Relaxed structures from a DFT study of Ir on Sc's site in ScAl7N8 (Cm)

They can include metastable forms and reference structures, such as a clean host or a free molecule. Learned potentials proposed many of the starting structures, and made any amorphous part.

A periodic cell (Al28IrN32Sc3, charge -4), relaxed in HSE06 with forces of up to 0.13 eV/Å left:
64
Lattice="-5.0116 6.3218 5.4805 5.0116 6.3218 -5.4805 -5.0257 6.3218 -5.484" pbc="T T T"
Al 0.049 11.122 -8.315
N -0.596 9.503 -7.488
Al -2.47 9.512 -7.359
N -0.52 12.631 -7.253
Al -2.431 12.661 -7.298
Al -4.897 9.192 -5.484
Sc -0.162 9.5 -5.496
N 1.911 9.493 -5.512
N -2.85 9.604 -5.497
Sc -5.007 12.591 -5.473
N -2.938 12.675 -5.458
N -3.018 15.783 -5.466
Al -4.98 15.889 -5.458
Ir -4.559 6.719 -5.275
Al -2.596 7.848 -4.559
Al 2.332 7.871 -4.559
N -5.571 10.884 -4.558
N -5.571 14.312 -4.559
N -0.609 7.836 -4.455
Al -2.415 11.131 -4.507
Al -2.421 14.221 -4.51
N -5.628 17.315 -4.522
N -5.944 8.032 -4.428
N -0.538 11.185 -4.45
Al -4.926 7.785 -2.911
Al -4.984 10.99 -2.787
Al -4.968 14.256 -2.786
N -3.05 4.725 -2.71
Al 0.043 4.731 -2.718
N 1.949 4.784 -2.723
Al -0.025 7.893 -2.705
N 1.857 7.879 -2.668
N -3.08 11.048 -2.725
Al 0.042 11.131 -2.655
N -3.073 14.252 -2.727
N -2.994 7.962 -2.614
N -5.612 9.436 -1.951
N -5.512 12.636 -1.979
N -0.617 6.298 -1.913
Al -7.497 9.463 -1.857
Al -7.445 12.634 -1.905
N -0.697 12.621 -1.936
Al -2.45 3.159 -1.8
N -0.536 3.17 -1.812
Al -2.496 6.329 -1.836
Al -2.411 9.52 -1.796
N -0.511 9.506 -1.81
Al -2.518 12.646 -1.778
N -7.459 12.517 -0.113
N -2.991 6.308 0.031
Sc -4.987 9.451 -0.015
N -2.932 9.511 0.015
Al -5.282 12.609 -0.009
N -3.235 12.624 -0.005
Al -4.949 6.332 0.064
Al -2.442 4.653 0.916
Al -2.426 7.939 0.919
Al -7.482 11.051 0.942
Al -2.438 11.136 0.906
N -5.549 7.819 1.031
N -5.572 11.052 1.032
N -3.056 4.727 2.721
N -3.032 7.912 2.714
Al -4.953 7.833 2.915

A periodic cell (Al28IrN32Sc3), relaxed in HSE06 with forces of up to 0.15 eV/Å left:
64
Lattice="-5.0116 6.3218 5.4805 5.0116 6.3218 -5.4805 -5.0257 6.3218 -5.484" pbc="T T T"
Al 0.048 11.089 -8.175
N -0.63 9.504 -7.42
Al -2.513 9.493 -7.321
Al -2.442 12.643 -7.289
Al -2.513 15.794 -7.321
N -0.526 12.643 -7.247
N -3.079 6.321 -5.458
Al 0.019 6.321 -5.452
N 1.984 6.322 -5.48
Al -4.974 9.406 -5.456
Sc -0.003 9.449 -5.488
N 2.08 9.447 -5.464
N -3.034 9.472 -5.465
Sc -5.03 12.643 -5.459
N -2.962 12.643 -5.465
N -3.034 15.815 -5.465
Al -4.974 15.881 -5.456
N -0.625 7.794 -4.494
N -5.532 7.864 -4.453
Al -2.524 7.876 -4.518
Al 2.595 7.881 -4.523
N -5.592 10.927 -4.511
Al -2.466 11.066 -4.54
N -0.573 11.118 -4.511
Al -2.466 14.221 -4.54
N -5.592 14.36 -4.511
N -5.532 17.423 -4.453
Al 0.061 11.031 -2.757
N -3.064 4.73 -2.687
Al 0.023 4.77 -2.733
N 1.939 4.764 -2.725
Al -4.963 7.876 -2.695
N -3.064 7.913 -2.687
Al 0.023 7.873 -2.733
N 1.939 7.879 -2.725
Al -5.009 11.024 -2.743
N -3.097 11.037 -2.731
N -3.097 14.249 -2.731
Al -5.01 14.263 -2.743
N -0.678 12.643 -2.132
N -0.607 6.321 -1.907
N -5.641 9.46 -1.94
Al -2.583 12.643 -1.877
Al -2.431 3.155 -1.814
N -0.518 3.166 -1.824
Al -2.49 6.321 -1.817
Al -2.431 9.488 -1.814
N -0.518 9.477 -1.824
Al -7.508 12.643 -1.808
N -5.563 12.643 -1.823
Ir -0.115 12.643 -0.303
N -3.009 6.321 0.04
Sc -5.014 9.515 -0.008
N -2.932 9.518 0.016
Al -4.973 6.321 0.059
Al -2.447 4.707 0.943
Al -2.447 7.936 0.943
N -5.584 7.847 0.969
Al -7.536 11.088 0.962
Al -2.417 11.084 0.957
N -5.637 11.17 0.987
Al -4.95 7.934 2.724
N -3.056 4.744 2.751
N -3.056 7.899 2.751

A periodic cell (Al28IrN32Sc3), relaxed in HSE06:
64
Lattice="-5.0116 6.3218 5.4805 5.0116 6.3218 -5.4805 -5.0257 6.3218 -5.484" pbc="T T T"
Al 0.039 11.072 -8.189
N -0.627 9.495 -7.41
Al -2.512 9.49 -7.325
Al -2.447 12.643 -7.3
N -0.53 12.643 -7.269
Al 0.031 6.322 -5.46
N 2.016 6.321 -5.477
Al -4.976 9.443 -5.46
N -3.033 9.482 -5.469
Sc -0.008 9.464 -5.479
N 2.067 9.462 -5.476
Sc -5.026 12.643 -5.474
N -2.958 12.643 -5.474
Al -4.976 15.844 -5.461
N -3.032 15.804 -5.469
N -0.618 7.795 -4.502
Al -2.516 7.885 -4.535
Al 2.578 7.906 -4.524
N -5.573 7.968 -4.451
N -5.595 10.953 -4.507
Al -2.465 11.072 -4.539
N -0.577 11.133 -4.498
Al -2.465 14.214 -4.539
N -5.595 14.333 -4.507
N -5.572 17.319 -4.451
N -3.071 4.729 -2.708
Al 0.018 4.767 -2.737
N 1.932 4.76 -2.726
Al -4.973 7.893 -2.709
N -3.071 7.913 -2.708
Al 0.018 7.875 -2.737
N 1.932 7.883 -2.726
Al -5.001 11.03 -2.74
N -3.088 11.046 -2.729
Al 0.055 11.053 -2.736
N -3.088 14.241 -2.729
Al -5.001 14.256 -2.74
N -0.629 12.643 -2.05
N -0.619 6.321 -1.92
N -5.639 9.47 -1.929
Al -2.535 12.643 -1.87
Al -2.434 3.157 -1.822
N -0.522 3.166 -1.826
Al -2.501 6.321 -1.83
Al -7.524 9.475 -1.844
Al -2.434 9.486 -1.822
N -0.522 9.477 -1.826
Al -7.488 12.643 -1.833
N -5.556 12.643 -1.824
Ir -0.081 12.643 -0.147
Al -4.98 6.321 0.05
N -3.019 6.322 0.027
Sc -5.02 9.501 0.001
N -2.945 9.502 0.005
N -8.066 12.643 -0.01
Al -2.452 4.715 0.938
Al -2.452 7.928 0.938
Al -7.527 11.08 0.946
N -5.589 7.832 0.983
Al -2.433 11.058 0.956
N -5.629 11.17 0.979
N -3.057 4.746 2.749
Al -4.956 7.912 2.745
N -3.057 7.897 2.749

A periodic cell (Al28IrN32Sc3, charge -2), relaxed in HSE06:
64
Lattice="-5.0116 6.3218 5.4805 5.0116 6.3218 -5.4805 -5.0257 6.3218 -5.484" pbc="T T T"
Al -0.004 11.067 -8.247
N -0.633 9.488 -7.404
Al -2.511 9.502 -7.337
Al -2.444 12.645 -7.291
N -0.535 12.634 -7.254
Al -2.529 15.797 -7.306
N 1.885 6.315 -5.456
Al -4.968 9.34 -5.511
N 2.074 9.439 -5.466
N -3.016 9.504 -5.469
Sc 0.001 9.465 -5.487
Sc -5.029 12.606 -5.473
N -2.957 12.646 -5.461
N -3.046 15.806 -5.452
Al -0.047 6.331 -5.449
N -2.943 6.371 -5.379
Al -5.008 15.867 -5.443
N -0.605 7.833 -4.474
Al -2.502 7.915 -4.503
Al 2.606 7.853 -4.543
N -5.605 10.913 -4.524
Al -2.469 11.075 -4.521
N -0.575 11.12 -4.5
Al -2.464 14.214 -4.51
N -5.596 14.298 -4.533
N -5.622 17.279 -4.471
N -5.533 7.92 -4.428
N -3.107 4.729 -2.69
Al 0.01 4.788 -2.747
N 1.924 4.78 -2.724
Al -4.976 7.885 -2.697
N -3.077 7.919 -2.678
Al 0.025 7.882 -2.727
N 1.94 7.881 -2.72
Al -5.056 11.014 -2.745
N -3.156 11.019 -2.732
Al 0.023 11.036 -2.711
Al -5.048 14.243 -2.748
N -3.135 14.24 -2.719
N -0.823 12.569 -2.165
N -0.56 3.235 -1.858
N -0.63 6.335 -1.918
N -5.665 9.455 -1.908
Al -2.454 3.158 -1.823
Al -2.515 6.316 -1.827
Al -2.458 9.491 -1.812
N -0.541 9.458 -1.82
N -5.601 12.637 -1.83
Al -2.628 12.618 -1.828
Al -7.589 12.685 -1.766
N -3.028 6.309 0.032
Sc -5.042 9.502 0.029
N -2.975 9.498 -0.005
Al -4.99 6.325 0.071
Al -2.452 4.696 0.948
Al -2.453 7.935 0.924
Al -2.414 11.08 0.927
N -5.585 7.836 1.01
Al -7.562 11.103 0.968
N -5.659 11.172 0.992
N -3.031 7.936 2.705
N -3.075 4.739 2.758
Al -4.961 7.88 2.869
Ir -4.944 6.614 4.998

A periodic cell (Al28IrN32Sc3, charge +4, net moment 2 μB), relaxed in DD-RSH-CAM with forces of up to 0.13 eV/Å left:
64
Lattice="-5.0116 6.3218 5.4805 5.0116 6.3218 -5.4805 -5.0257 6.3218 -5.484" pbc="T T T"
Al 0.07 11.082 -8.119
N -0.622 9.523 -7.452
Al -2.498 9.503 -7.344
Al -2.456 12.644 -7.294
N -0.529 12.643 -7.279
N -3.176 6.321 -5.48
Al -0.016 6.322 -5.469
N 1.945 6.321 -5.466
Ir 5.003 6.321 -5.478
N -3.021 9.493 -5.477
Sc -0.034 9.496 -5.494
N 2.054 9.454 -5.473
Al -4.928 9.557 -5.535
N -2.976 12.643 -5.481
Al -4.928 15.73 -5.535
N -3.021 15.793 -5.477
N -5.543 7.839 -4.595
N -5.542 17.448 -4.594
N -0.627 7.805 -4.519
Al 2.418 7.896 -4.544
Al -2.47 7.987 -4.48
N -5.593 10.922 -4.502
Al -2.462 11.108 -4.528
Al -2.462 14.178 -4.528
N -5.593 14.365 -4.502
N -0.577 11.164 -4.449
Al 0.088 10.975 -2.755
N -3.076 4.725 -2.715
Al 0.022 4.788 -2.747
N 1.946 4.762 -2.742
N -3.076 7.918 -2.714
Al 0.021 7.854 -2.747
N 1.945 7.882 -2.742
Al -4.986 11.017 -2.747
N -3.064 11.061 -2.714
N -3.063 14.225 -2.715
Al -4.986 14.27 -2.747
Al -4.942 7.882 -2.639
N -5.632 9.442 -1.971
Al -7.444 12.643 -1.954
N -0.611 6.321 -1.924
Al -7.508 9.462 -1.864
Al -2.436 3.144 -1.811
N -0.519 3.176 -1.831
Al -2.483 6.321 -1.827
Al -2.435 9.498 -1.811
N -0.519 9.466 -1.831
N -5.564 12.644 -1.835
Al -2.653 12.643 -1.821
N -0.548 12.644 -1.743
N -3.003 6.322 0.025
Sc -0.018 6.321 0.016
Sc -5.046 9.47 -0.013
N -2.957 9.511 0.007
Al -4.956 6.321 0.069
Al -2.45 4.708 0.923
Al -2.45 7.935 0.924
Al -2.593 11.068 0.936
N -5.588 7.8 1.031
Al -7.48 10.978 1
N -5.637 11.16 0.961
Al -4.923 7.99 2.725
N -3.058 4.742 2.753
N -3.057 7.9 2.753

A periodic cell (Al28IrN32Sc3, charge +3, net moment 1 μB), relaxed in DD-RSH-CAM:
64
Lattice="-5.0116 6.3218 5.4805 5.0116 6.3218 -5.4805 -5.0257 6.3218 -5.484" pbc="T T T"
Al 0.063 11.072 -8.136
N -0.621 9.516 -7.443
Al -2.5 9.495 -7.34
Al -2.454 12.644 -7.293
N -0.528 12.643 -7.29
N -3.153 6.322 -5.484
Al 0.004 6.323 -5.464
N 1.975 6.321 -5.456
Al -4.928 9.543 -5.524
N -3.013 9.492 -5.473
Sc -0.034 9.496 -5.482
N 2.056 9.461 -5.471
Sc -5.038 12.644 -5.468
N -2.97 12.643 -5.479
Al -4.927 15.744 -5.524
N -3.013 15.795 -5.472
Ir 4.959 6.322 -5.437
N -5.542 7.892 -4.591
N -5.542 17.395 -4.592
N -0.622 7.804 -4.517
Al -2.48 7.946 -4.498
Al 2.451 7.906 -4.538
N -5.593 10.93 -4.501
Al -2.464 11.101 -4.52
Al -2.463 14.185 -4.522
N -5.593 14.357 -4.5
N -0.578 11.167 -4.448
N -3.077 4.727 -2.717
Al 0.023 4.781 -2.748
N 1.946 4.76 -2.736
Al -4.949 7.894 -2.656
N -3.078 7.916 -2.716
Al 0.022 7.863 -2.747
N 1.946 7.884 -2.737
Al -4.987 11.029 -2.741
Al 0.081 11.017 -2.733
N -3.07 11.062 -2.709
N -3.07 14.226 -2.71
Al -4.986 14.258 -2.74
N -5.633 9.45 -1.962
N -0.611 6.322 -1.924
Al -7.512 9.47 -1.858
Al -7.466 12.643 -1.895
Al -2.434 3.148 -1.814
N -0.515 3.173 -1.831
Al -2.486 6.321 -1.828
Al -2.434 9.496 -1.814
N -0.516 9.471 -1.831
N -5.565 12.643 -1.821
Al -2.583 12.644 -1.82
N -0.585 12.643 -1.771
N -3.009 6.322 0.024
Sc -5.046 9.469 -0.001
N -2.956 9.504 0.009
Al -4.961 6.322 0.065
Al -2.451 4.714 0.936
Al -2.451 7.93 0.937
Al -2.559 11.058 0.944
N -5.59 7.798 1.033
Al -7.491 11.021 0.982
N -5.633 11.163 0.963
Al -4.931 7.948 2.747
N -3.057 4.746 2.757
N -3.057 7.897 2.758

A periodic cell (Al28IrN32Sc3, charge +2), relaxed in DD-RSH-CAM:
64
Lattice="-5.0116 6.3218 5.4805 5.0116 6.3218 -5.4805 -5.0257 6.3218 -5.484" pbc="T T T"
Al 0.055 11.07 -8.168
N -0.632 9.514 -7.439
Al -2.513 9.498 -7.333
Al -2.458 12.644 -7.299
N -0.532 12.644 -7.291
Al -2.513 15.79 -7.334
N -3.135 6.322 -5.469
Al 0.013 6.322 -5.456
N 2 6.323 -5.461
Ir 4.906 6.322 -5.479
Al -4.947 9.517 -5.495
N -3.024 9.49 -5.468
Sc -0.04 9.492 -5.482
N 2.042 9.47 -5.471
N -2.975 12.644 -5.478
Al -4.947 15.771 -5.495
N -3.024 15.798 -5.469
N -0.623 7.802 -4.512
N -5.573 7.914 -4.546
Al -2.499 7.914 -4.518
Al 2.494 7.917 -4.535
N -5.604 10.938 -4.496
Al -2.474 11.094 -4.526
N -0.588 11.164 -4.455
Al -2.474 14.194 -4.525
N -5.604 14.35 -4.496
N -5.573 17.374 -4.545
N -3.076 4.728 -2.715
Al 0.014 4.776 -2.743
N 1.933 4.76 -2.736
Al -4.957 7.896 -2.688
N -3.077 7.917 -2.714
Al 0.014 7.868 -2.742
N 1.933 7.885 -2.735
Al -5 11.032 -2.734
Al 0.064 11.029 -2.731
N -3.083 11.058 -2.713
N -3.083 14.23 -2.713
Al -5 14.257 -2.734
N -5.643 9.452 -1.958
N -0.62 6.322 -1.921
Al -7.486 12.644 -1.854
Al -2.443 3.155 -1.814
N -0.524 3.167 -1.821
Al -2.498 6.322 -1.829
Al -2.442 9.489 -1.814
N -0.523 9.477 -1.821
N -5.573 12.644 -1.813
Al -2.574 12.644 -1.836
N -0.595 12.644 -1.829
N -3.021 6.322 0.027
Sc -0.017 6.322 0.015
Sc -5.051 9.475 -0.001
N -2.969 9.495 0.009
Al -4.975 6.322 0.056
Al -2.463 4.717 0.943
Al -2.463 7.927 0.943
Al -2.518 11.049 0.945
N -5.6 7.802 1.025
Al -7.511 11.053 0.963
N -5.635 11.164 0.968
Al -4.947 7.938 2.749
N -3.067 4.747 2.763
N -3.067 7.897 2.763

A periodic cell (Al28IrN32Sc3, charge +1, net moment 1 μB), relaxed in DD-RSH-CAM:
64
Lattice="-5.0116 6.3218 5.4805 5.0116 6.3218 -5.4805 -5.0257 6.3218 -5.484" pbc="T T T"
Al 0.043 11.074 -8.17
N -0.635 9.503 -7.422
Al -2.519 9.492 -7.325
Al -2.456 12.644 -7.294
N -0.537 12.644 -7.273
Al -2.52 15.797 -7.326
Al 0.022 6.322 -5.454
N 2.025 6.322 -5.469
Al -4.97 9.474 -5.467
N -3.037 9.48 -5.465
Sc -0.024 9.473 -5.482
N 2.057 9.463 -5.468
Sc -5.039 12.644 -5.464
N -2.971 12.644 -5.472
Al -4.97 15.815 -5.468
N -3.037 15.808 -5.465
N -0.625 7.797 -4.503
N -5.575 7.92 -4.471
Al -2.514 7.891 -4.525
Al 2.537 7.912 -4.518
N -5.604 10.94 -4.497
Al -2.474 11.08 -4.533
N -0.587 11.145 -4.486
Al -2.474 14.208 -4.533
N -5.604 14.348 -4.498
N -5.575 17.368 -4.471
N -3.076 4.729 -2.707
Al 0.01 4.771 -2.734
N 1.925 4.76 -2.724
Al -4.968 7.892 -2.689
N -3.076 7.915 -2.707
Al 0.01 7.873 -2.734
N 1.925 7.885 -2.724
Al -5.003 11.031 -2.734
Al 0.056 11.047 -2.749
N -3.088 11.053 -2.721
N -3.088 14.235 -2.721
Al -5.003 14.257 -2.735
N -0.603 12.644 -1.969
N -0.622 6.322 -1.914
N -5.647 9.463 -1.942
Al -2.538 12.644 -1.862
Al -2.441 3.153 -1.815
N -0.525 3.157 -1.819
Al -2.502 6.322 -1.827
Al -2.441 9.491 -1.815
N -0.525 9.488 -1.819
Al -7.493 12.644 -1.843
N -5.569 12.644 -1.814
Ir -0.122 12.644 -0.066
N -3.022 6.322 0.029
Sc -5.036 9.493 -0.001
N -2.955 9.503 0.013
N -8.128 12.644 -0.009
Al -4.982 6.322 0.051
Al -2.46 4.715 0.943
Al -2.46 7.929 0.943
N -5.599 7.821 0.994
Al -7.526 11.075 0.956
Al -2.475 11.054 0.962
N -5.636 11.169 0.977
Al -4.955 7.919 2.732
N -3.067 4.746 2.754
N -3.067 7.898 2.754

A periodic cell (Al28IrN32Sc3, net moment 2 μB), relaxed in DD-RSH-CAM with forces of up to 0.16 eV/Å left:
64
Lattice="-5.0116 6.3218 5.4805 5.0116 6.3218 -5.4805 -5.0257 6.3218 -5.484" pbc="T T T"
Al 0.037 11.053 -8.203
N -0.629 9.487 -7.41
Al -2.511 9.488 -7.328
Al -2.442 12.643 -7.309
N -0.527 12.643 -7.297
Al 0.045 6.321 -5.454
N 2.045 6.321 -5.47
Al -4.977 9.479 -5.462
N -3.032 9.487 -5.471
Sc -0.017 9.471 -5.479
N 2.056 9.476 -5.481
Sc -5.023 12.643 -5.483
N -2.955 12.643 -5.483
Al -4.976 15.807 -5.461
N -3.031 15.799 -5.471
N -0.614 7.794 -4.504
Al -2.509 7.888 -4.536
Al 2.574 7.929 -4.527
N -5.583 8.028 -4.466
N -5.603 10.975 -4.502
Al -2.464 11.079 -4.538
N -0.582 11.142 -4.498
Al -2.464 14.208 -4.538
N -5.603 14.311 -4.501
N -5.583 17.258 -4.464
N -3.074 4.728 -2.715
Al 0.016 4.766 -2.74
N 1.932 4.757 -2.728
Al -4.975 7.912 -2.724
N -3.074 7.915 -2.715
Al 0.016 7.877 -2.74
N 1.932 7.886 -2.729
Al -4.998 11.037 -2.739
N -3.085 11.05 -2.726
Al 0.045 11.069 -2.734
N -3.085 14.237 -2.727
Al -4.999 14.251 -2.738
N -0.613 12.644 -2.002
N -0.621 6.321 -1.93
N -5.639 9.477 -1.93
Al -2.503 12.644 -1.867
Al -2.435 3.158 -1.824
N -0.52 3.164 -1.827
Al -2.504 6.322 -1.838
Al -7.522 9.477 -1.847
Al -2.435 9.485 -1.824
N -0.52 9.48 -1.826
Al -7.483 12.643 -1.834
N -5.553 12.643 -1.813
Al -4.986 6.322 0.039
N -3.028 6.321 0.019
Sc -5.028 9.493 0.001
N -2.955 9.489 -0.001
N -8.064 12.643 -0.006
Ir -0.054 12.641 -0.041
Al -2.458 4.722 0.94
Al -2.458 7.921 0.94
Al -7.52 11.076 0.944
N -5.593 7.823 0.983
Al -2.438 11.036 0.954
N -5.625 11.17 0.976
Al -4.967 7.897 2.746
N -3.066 4.748 2.754
N -3.065 7.895 2.754

A periodic cell (Al28IrN32Sc3, charge -1, net moment 3 μB), relaxed in DD-RSH-CAM:
64
Lattice="-5.0116 6.3218 5.4805 5.0116 6.3218 -5.4805 -5.0257 6.3218 -5.484" pbc="T T T"
Al 0.013 11.059 -8.235
N -0.636 9.484 -7.416
Al -2.519 9.484 -7.326
Al -2.446 12.643 -7.301
N -0.534 12.643 -7.291
Al -0.031 6.321 -5.453
N 1.913 6.321 -5.465
Al -4.999 9.444 -5.458
N -3.035 9.483 -5.463
Sc -0.008 9.488 -5.485
N 2.053 9.483 -5.485
N -2.964 12.643 -5.474
Al -4.998 15.843 -5.458
N -3.035 15.804 -5.463
Al 2.549 7.89 -4.552
N -0.574 7.835 -4.482
Al -2.464 7.888 -4.537
N -5.638 8.014 -4.475
N -5.603 10.967 -4.51
Al -2.468 11.078 -4.531
N -0.584 11.149 -4.49
Al -2.467 14.209 -4.531
N -5.602 14.32 -4.51
N -5.638 17.272 -4.475
Al -4.999 7.906 -2.755
N -3.083 4.727 -2.728
Al 0.031 4.758 -2.731
N 1.934 4.759 -2.716
N -3.083 7.915 -2.728
Al 0.03 7.884 -2.731
N 1.934 7.884 -2.716
Al -4.994 11.036 -2.747
N -3.089 11.04 -2.727
Al 0.021 11.095 -2.706
N -3.089 14.246 -2.727
Al -4.994 14.251 -2.747
N -0.678 12.643 -1.983
Al -2.517 6.321 -1.851
N -0.63 6.321 -1.931
N -5.647 9.48 -1.936
N -5.535 12.643 -1.857
Al -2.443 3.162 -1.825
N -0.53 3.164 -1.825
Al -7.53 9.481 -1.845
Al -2.442 9.481 -1.825
N -0.529 9.479 -1.825
Al -7.453 12.643 -1.838
Al -2.53 12.643 -1.819
Al -4.99 6.321 0.04
N -3.03 6.322 0.012
Sc -0.007 6.321 0.001
Sc -5.02 9.477 -0.004
N -2.959 9.481 -0.005
Ir -9.878 12.643 -0.043
N -7.76 12.643 -0.005
Al -2.458 4.72 0.941
Al -2.458 7.924 0.941
Al -7.475 11.077 0.943
Al -2.463 11.075 0.929
N -5.596 7.816 0.991
N -5.585 11.13 0.998
N -3.074 4.751 2.75
N -3.074 7.891 2.75
Al -4.991 7.87 2.774

A periodic cell (Al28IrN32Sc3, charge -2, net moment 2 μB), relaxed in DD-RSH-CAM with forces of up to 0.11 eV/Å left:
64
Lattice="-5.0116 6.3218 5.4805 5.0116 6.3218 -5.4805 -5.0257 6.3218 -5.484" pbc="T T T"
Al 0.009 11.062 -8.261
N -0.63 9.476 -7.411
Al -2.512 9.467 -7.316
Al -2.441 12.624 -7.278
N -0.529 12.623 -7.262
Al -2.511 15.779 -7.315
Ir -4.489 6.301 -5.464
Sc -0.012 9.485 -5.467
N 2.044 9.457 -5.473
Sc -5.034 12.623 -5.46
N -2.964 12.623 -5.451
Al -0.155 6.301 -5.441
N 1.838 6.301 -5.449
Al -4.999 9.365 -5.439
N -3.022 9.48 -5.447
N -3.022 15.767 -5.447
Al -4.999 15.882 -5.438
Al 2.53 7.842 -4.549
N -5.675 7.938 -4.484
Al -2.465 7.888 -4.514
N -5.593 10.924 -4.512
Al -2.458 11.064 -4.504
Al -2.458 14.182 -4.505
N -5.594 14.322 -4.512
N -5.676 17.309 -4.484
N -0.565 7.854 -4.441
N -0.576 11.141 -4.447
Al -5.003 7.862 -2.78
N -3.077 4.699 -2.698
Al 0.037 4.726 -2.702
N 1.934 4.744 -2.69
N -3.077 7.903 -2.697
Al 0.036 7.876 -2.702
N 1.934 7.859 -2.69
Al -4.986 11.005 -2.746
N -3.086 11.019 -2.709
Al -4.986 14.242 -2.746
N -3.086 14.228 -2.71
Al 0.019 11.107 -2.638
N -0.626 6.301 -1.911
N -5.641 9.449 -1.93
Al -7.442 12.623 -1.872
N -5.521 12.624 -1.906
N -0.696 12.623 -1.88
Al -2.44 3.135 -1.803
N -0.527 3.136 -1.798
Al -2.513 6.301 -1.835
Al -2.439 9.468 -1.804
N -0.526 9.467 -1.798
Al -2.533 12.624 -1.769
N -3.018 6.301 0.031
Sc -5.024 9.439 0.013
N -2.968 9.468 0.007
N -7.481 12.624 -0.019
Al -4.981 6.301 0.069
Al -2.449 4.682 0.947
Al -2.45 7.921 0.947
Al -2.482 11.083 0.932
N -5.587 7.783 1.034
Al -7.477 11.037 0.967
N -5.577 11.07 1.04
N -3.067 4.72 2.744
N -3.066 7.881 2.744
Al -4.992 7.818 2.842

A periodic cell (Al28IrN32Sc3, charge -3, net moment 1 μB), relaxed in DD-RSH-CAM:
64
Lattice="-5.0116 6.3218 5.4805 5.0116 6.3218 -5.4805 -5.0257 6.3218 -5.484" pbc="T T T"
Al 0.006 11.07 -8.285
Al -2.498 9.505 -7.358
N -0.623 9.488 -7.432
N -0.536 12.639 -7.279
Al -2.447 12.652 -7.303
Al -2.527 15.804 -7.337
Ir -4.488 6.597 -5.628
N 1.804 6.311 -5.472
Al -4.948 9.292 -5.5
Sc -0.074 9.505 -5.477
N 1.987 9.477 -5.503
N -2.962 9.561 -5.485
N -2.963 12.659 -5.474
N -3.034 15.776 -5.47
Al -5.006 15.878 -5.461
Al -2.544 7.882 -4.591
Al 2.469 7.864 -4.576
N -5.598 10.911 -4.551
N -5.584 14.305 -4.557
N -0.609 7.858 -4.47
N -5.758 7.974 -4.488
Al -2.453 11.11 -4.524
N -0.576 11.18 -4.456
Al -2.451 14.204 -4.516
N -5.648 17.269 -4.486
Al -5.027 7.875 -2.816
Al -5.021 11.019 -2.78
Al -5.012 14.252 -2.777
N -3.087 4.719 -2.722
Al 0.035 4.744 -2.73
N 1.935 4.781 -2.723
N -3.101 7.929 -2.727
Al 0.004 7.896 -2.736
N 1.901 7.883 -2.709
N -3.116 11.045 -2.741
N -3.114 14.254 -2.735
Al 0.008 11.142 -2.647
Al -2.525 6.325 -1.873
N -0.639 6.321 -1.944
N -5.658 9.463 -1.948
N -5.557 12.64 -1.934
N -0.762 12.647 -1.925
Al -7.514 12.669 -1.863
Al -2.457 3.155 -1.819
N -0.548 3.179 -1.829
Al -2.452 9.494 -1.848
N -0.539 9.489 -1.83
Al -2.579 12.648 -1.792
N -3.019 6.319 -0.005
Sc -0.008 6.284 -0.011
Sc -5.009 9.445 -0.008
N -2.957 9.493 -0.039
N -7.489 12.541 -0.004
Al -5.228 12.625 0.013
Al -4.98 6.331 0.059
Al -2.457 4.685 0.915
Al -2.434 7.944 0.894
Al -2.443 11.105 0.898
N -5.578 7.81 1.032
Al -7.47 11.013 0.961
N -5.57 11.061 1.021
N -3.082 4.741 2.715
N -3.029 7.94 2.668
Al -4.949 7.836 2.901

A periodic cell (Al28IrN32Sc3, charge -4), relaxed in DD-RSH-CAM with forces of up to 0.22 eV/Å left:
64
Lattice="-5.0116 6.3218 5.4805 5.0116 6.3218 -5.4805 -5.0257 6.3218 -5.484" pbc="T T T"
Al 0.047 11.119 -8.312
N -0.596 9.497 -7.487
Al -2.469 9.512 -7.361
N -0.525 12.631 -7.256
Al -2.433 12.661 -7.297
Al -4.906 9.199 -5.476
Sc -0.162 9.499 -5.494
N 1.913 9.492 -5.514
N -2.848 9.603 -5.5
Sc -5.006 12.591 -5.474
N -2.939 12.672 -5.457
N -3.019 15.785 -5.464
Al -4.982 15.878 -5.457
Ir -4.56 6.733 -5.25
Al -2.593 7.851 -4.561
Al 2.341 7.869 -4.559
N -5.573 10.89 -4.551
N -5.573 14.306 -4.554
N -0.611 7.833 -4.456
Al -2.413 11.128 -4.509
N -0.54 11.187 -4.454
Al -2.424 14.218 -4.513
N -5.626 17.3 -4.518
N -5.944 8.051 -4.415
Al -4.927 7.792 -2.907
Al -4.979 10.991 -2.784
Al -4.966 14.256 -2.785
N -3.052 4.726 -2.715
Al 0.042 4.73 -2.717
N 1.948 4.783 -2.723
Al -0.028 7.891 -2.705
N 1.853 7.879 -2.67
N -3.077 11.049 -2.725
Al 0.04 11.132 -2.662
N -3.072 14.254 -2.729
N -2.994 7.958 -2.614
N -5.512 12.637 -1.971
N -0.615 6.296 -1.912
N -5.616 9.448 -1.943
Al -7.498 9.463 -1.859
Al -7.434 12.629 -1.907
N -0.69 12.626 -1.94
Al -2.45 3.161 -1.802
N -0.535 3.163 -1.815
Al -2.493 6.328 -1.838
Al -2.411 9.516 -1.8
N -0.513 9.507 -1.809
Al -2.512 12.648 -1.781
N -7.47 12.518 -0.117
N -2.993 6.311 0.029
Sc -4.986 9.456 -0.013
N -2.931 9.507 0.012
Al -5.276 12.609 -0.001
N -3.224 12.621 -0.004
Al -4.952 6.331 0.059
Al -2.443 4.653 0.914
Al -2.426 7.939 0.921
Al -7.477 11.056 0.938
Al -2.433 11.128 0.907
N -5.554 7.817 1.022
N -5.572 11.056 1.034
N -3.055 4.726 2.718
N -3.034 7.907 2.717
Al -4.958 7.833 2.891
